Calculated properties

| Formula | Space group | Method | Atomic volume [A^3/atom] |
|---|---|---|---|
| Mo2WO6 | P42/mnm | DFT-PBEsol | 10.9 |